{"compound": "WRe2C2", "space_group": "P63/mmc", "system": "face: (0 0 1), rich: C", "method": "r²SCAN", "surface energy of the most stable (001) termination in the C-rich limit [J/m^2]": 3.57}